* AgCuInGaTe₄ (space group I4̄, No. 82), T = 300 K: r2SCAN+rVV10 frequency at 50% cumulative lattice thermal conductivity 23 1/cm, frequency at 90% cumulative lattice thermal conductivity 61 1/cm